When WHfO4 [Pmmm] is calculated with PET-MAD-S 1.6 (machine-learned potential), the θD from elastic constants is 432.2 K.

We ran SCAN on the (100) tetragonal Li2CaSiO4 surface [#121] (film 12.6 angstroms in thickness) (remark: doubtful: it includes the strain energy of another functional's geometry) and found that its specific surface energy is 1.22 J/m^2.

We ran HSE06@PBE on a two-dimensional structure of monoclinic ordered Hf0.5Zr0.5Se2 [#12] (1L nanosheet) and found that its calculated Eg (direct) is 1.252 eV.

We ran r2SCAN meta-GGA on the (001) orthorhombic YSc2N3 surface [#63] (film 7.0 angstroms in thickness) and found that its ionisation energy is 3.41 eV.